Calculated properties

crystal & case & functional & Wiberg bond order (WBO) of the boron–nitrogen bond to the leaving group & q_IAO(central B) [e] & IAO atomic charge on the departing N atom [e] & Wiberg bond order of the new B–O bond \\
\hline
first intermediate in the aqueous cleavage of the B-N bond of B(NH2)2-NHB(NH2)2 (a cluster model of boron nitride) by OH⁻ & 3 further explicit waters, etchant at 1 mol/L, associative path; at this point: adduct & ωB97M-V/SMD//B3LYP-D4 & 0.81 & 0.75 & -0.86 & 0.76 \\